{"compound": "Mg1 O2 Sn1", "space_group": "P4mm", "method": "SevenNet-l3i5 (machine-learned potential)", "remark": "doubtful: it includes the strain energy of another functional's geometry", "heat of formation [eV per atom]": -1.76}
{"compound": "PbHfO3", "space_group": "Amm2", "method": "LDA", "remark": "doubtful: it includes the strain energy of another functional's geometry", "heat of formation [eV per atom]": -2.81}
{"compound": "TiRuO3", "space_group": "R3c", "method": "RPBE", "remark": "doubtful: it includes the strain energy of another functional's geometry", "heat of formation [eV per atom]": -1.77}
{"compound": "C1 N2 Zr3", "space_group": "C2/m", "method": "r2SCAN", "heat of formation [eV per atom]": -1.70}